First-principles data

With r2SCAN+rVV10 with HSE06 band edges, we obtain for Au(001) bonded to K2NiF4-structured Sr$_2$TiO$_4$(001) an electron barrier height of 1.66 eV.
With r2SCAN+rVV10 with HSE06 band edges, we obtain for antifluorite Mg$_2$Si(111) covered by C15 YRh$_2$(111) (remark: this method failed a lab check: a barrier's change between two metals on one substrate) an electron barrier height of 0.08 eV and a hole barrier height of 0.46 eV.